cubic Zr₃TiO (Pm3̄m)
functional: r2SCAN+rVV10
ΔHf: -1.18 eV per atom